Calculated properties

K2O8SSe [P1, #1]
functional: vdW-DF-cx
cell volume per atom: 15.5 Å³/atom

Cd3HgSe4 [Amm2]
functional: Stillinger-Weber (force field)
cell volume per atom: 27.8 Å³/atom

Au2Co2CuHf3 [Ama2, #40]
functional: GGA-PBEsol
cell volume per atom: 16.0 Å³/atom

C3GaGe3N [Pm, #6]
functional: GGA-PBEsol
cell volume per atom: 11.8 Å³/atom

Ge3Mo2Nb4Si [Amm2, #38]
functional: HSE
cell volume per atom: 15.8 Å³/atom

MoOsV2 [Fm-3m, #225]
functional: GGA-PBEsol
cell volume per atom: 13.6 Å³/atom

ordered Mg0.5Hg0.5Se [Cm, #8]
functional: HSE
cell volume per atom: 27.8 Å³/atom

AlB2-type B2Nb [P6/mmm, #191]
functional: SevenNet-l3i5 (machine-learned potential)
cell volume per atom: 9.4 Å³/atom

Ni6RuZn [P4/mmm, #123]
functional: MACE-MPA-0 (machine-learned potential)
cell volume per atom: 11.6 Å³/atom

Sc8P4Se3S [Fmm2]
functional: PET-OMAD-S (machine-learned potential)
cell volume per atom: 18.6 Å³/atom

Fe3Ni5Pt2 [P2/m, #10]
functional: EAM (force field)
cell volume per atom: 11.5 Å³/atom

Sc6Se5Zn [C2/m, #12]
functional: GGA-PBEsol
cell volume per atom: 19.6 Å³/atom

MgSe4V2 [C2/m, #12]
functional: PET-OMat-S (machine-learned potential)
cell volume per atom: 19.5 Å³/atom

Au5Pd [P2/m, #10]
functional: EAM (force field)
cell volume per atom: 16.6 Å³/atom

RbVOI4 [C2/m]
functional: rev-vdW-DF2
remark: doubtful
cell volume per atom: 31.7 Å³/atom

AgKO2 [P2/m, #10]
functional: vdW-DF-C09
cell volume per atom: 15.5 Å³/atom